{"compound": "alpha-Al2O3", "space_group": "R-3c", "system": "Cl on O's site next to N on O's site, charge +1, spin 1/2, about C1 symmetry, nucleus: Cl with 4 Al at 2.15 to 2.32 Å, part of the defect, 2.61 Å from the atom with the most spin", "method": "r2SCAN on HSE06 geometries", "³⁵Cl NQCC [MHz]": 13.5, "net unpaired spin inside the atomic Voronoi polyhedron [electrons]": 0.056}